When SrV2O5 in Pmmn, #59 is calculated with r2SCAN meta-GGA, the bulk modulus is 71 GPa.
When titanium tritelluride in P21/m, #11 is calculated with optB86b-vdW, the formation enthalpy is -0.51 eV atom⁻¹.
We ran r2SCAN meta-GGA on MgCdO2 in R-3m, #166 and found that its bulk modulus is 154 GPa.
We ran the RPA on formation and cohesion (on r²SCAN's orbitals) on BaP3 in C2/m, #12 and found that its cohesive energy in the random-phase approximation is 3.76 eV atom⁻¹ and its E_f (RPA) is -0.81 eV atom⁻¹.
We ran r2SCAN meta-GGA on cubic SrVO3 in Pm-3m and found that its mass density is 5.47 g/cm3, its E_hull (compound itself excluded from the hull) is -15 meV atom⁻¹, its E_coh is 6.04 eV atom⁻¹ and its density of states at the Fermi energy is 0.27 per eV per atom.
When the (111) surface of Ni2B in I4/mcm (no spin) is calculated with r2SCAN meta-GGA, the surface energy per unit area is 2.59 J/m^2.
We ran r²SCAN+DMFT at 600 K with a fixed double counting, paramagnetic on MnRu3 in P63/mmc, #194 and found that its paramagnetic DMFT band gap is 0.0 eV, its mass enhancement m*/m from DFT+DMFT is 1.50, its γ per formula unit (DMFT) is 13.7 mJ/(mol K²), its largest equal-time local moment along one axis in DMFT is 2.31 μB and its largest long-lived local moment along one axis in paramagnetic DMFT is 0.70 μB.
When the (100) surface of Ti2Pd2Au in Cmcm is calculated with r2SCAN meta-GGA, the surface energy per unit area is 2.06 J/m^2.
When MgHg4Te5 in I-4m2, #119 is calculated with r²SCAN+rVV10, the net spin moment is 0.00 μ_B/atom.
We ran r2SCAN meta-GGA on LiPtZn3 in P213, #198 and found that its V/N is 13.9 Å³ per atom.
We ran r²SCAN+rVV10 on Zn3Al2Te6 in C2, #5 and found that its V/N is 29.5 Å³ per atom.
When Ti2AlC MAX phase in P63/mmc, #194 is calculated with r2SCAN meta-GGA, the V/N is 13.9 Å³ per atom.
When Sr2Cu6P5 in I4/mmm, #139 is calculated with DFT (PBEsol), the mass density is 5.93 g/cm3, the E_hull (compound itself excluded from the hull) is 3 meV atom⁻¹ and the density of states at the Fermi energy is 0.20 per eV per atom.
When the (0001) surface of dolomite-type BaTi(BO3)2 in R-3 is calculated with r2SCAN meta-GGA, the surface energy per unit area is 0.70 J/m^2.
We ran r2SCAN meta-GGA on FeCuZn in P4/nmm, #129 and found that its V/N is 12.3 Å³ per atom.
When Mn2CoGe in I-4m2 is calculated with r2SCAN meta-GGA, the formation enthalpy is -0.15 eV atom⁻¹.
When Mn7GaN2 in P4/mmm is calculated with r2SCAN meta-GGA, the shear modulus μ is 79 GPa and the Young modulus is 194 GPa.
When BaSrMgWO6 in F-43m is calculated with HSE06 hybrid DFT, the calculated smallest direct gap is 4.40 eV.
We ran r2SCAN meta-GGA on β-HfB2O5 and found that its formation enthalpy is -3.04 eV atom⁻¹.
When CuCdGaS3 in I-42d, #122 is calculated with r²SCAN+rVV10, the V/N is 20.4 Å³ per atom.
We ran r2SCAN meta-GGA on MoGe in P213, #198 and found that its V/N is 15.3 Å³ per atom.
We ran r²SCAN+U on MgNi4O8 in R-3m and found that its shear modulus μ is 74 GPa and its Young modulus is 183 GPa.
We ran r2SCAN meta-GGA on potassium tetrahydrogallate in Pnma, #62 and found that its shear modulus μ is 7 GPa and its Young modulus is 19 GPa.
We ran r2SCAN meta-GGA on the (130) face of Zr3S in P42/n, #86 and found that its surface energy per unit area is 1.59 J/m^2.